Simulation summary

HSE06 predicts that In2Rb2As2O (C2/m) has a calculated VBM–CBM gap of 1.60 eV.
HSE06 predicts that MnRhSb6 (C2/m) has a calculated VBM–CBM gap of 0.00 eV.
r²SCAN predicts that Ga2Ru2Y2C (C2/m) has a calculated VBM–CBM gap of 0.00 eV.
HSE06 predicts that C10H20F2N2O2Si2 (P2_1/c) has a calculated VBM–CBM gap of 6.25 eV.
r²SCAN+rVV10 gives Ba2Ag3SnBi4 (P-4m2) a calculated VBM–CBM gap of 0.00 eV.
HSE06 gives Ni6Mg2C (Fm-3m) a calculated VBM–CBM gap of 0.00 eV.
HSE06 predicts that PbSrSiS4 (P2_1/m) has a calculated VBM–CBM gap of 3.30 eV.
r²SCAN gives SnInBiO6 (P4_2nm) a calculated VBM–CBM gap of 0.31 eV.
HSE06 predicts that Rb2GeOSe2 (C2/m) has a calculated VBM–CBM gap of 3.32 eV.
HSE06 gives PtAg2NaCl8 (P2/m) a calculated VBM–CBM gap of 0.39 eV.
HSE06 gives CrGaMn2O6 (P1) a calculated VBM–CBM gap of 2.57 eV.
r²SCAN+rVV10 predicts that Np3HgCs2S8 (R3m) has a calculated VBM–CBM gap of 0.00 eV.
r²SCAN+U gives VPuO3 (P2_1/c) a calculated VBM–CBM gap of 1.03 eV.
r²SCAN predicts that Sn7Ag5Ba (Imm2) has a calculated VBM–CBM gap of 0.00 eV.
HSE06 predicts that SnPt2Zr2Ge (Pm) has a calculated VBM–CBM gap of 1.41 eV.
r²SCAN+rVV10 predicts that CeCsPo2 (R-3m) has a calculated VBM–CBM gap of 1.02 eV.
HSE06 gives NpU2Cs3Se6 (C2/m) a calculated VBM–CBM gap of 0.46 eV.
HSE06 gives BiGdO2Br2 (P4mm) a calculated VBM–CBM gap of 3.33 eV.
HSE06 gives Na2NiAsO7C (P2_1/m) a calculated VBM–CBM gap of 1.37 eV.
GW (G0W0@r²SCAN) gives Ba3PN (P6_3/mmc) a calculated VBM–CBM gap of 1.54 eV.
r²SCAN predicts that ZnIr4La2Si3 (P-4m2) has a calculated VBM–CBM gap of 0.00 eV.
HSE06 predicts that Y2CeK3S6 (C2/m) has a calculated VBM–CBM gap of 2.94 eV.
HSE06 predicts that AcNd2Tl3Te6 (C2/m) (remark: 4f levels left out) has a calculated VBM–CBM gap of 1.19 eV.
HSE06 predicts that Y3AsTe2 (Immm) has a calculated VBM–CBM gap of 0.00 eV.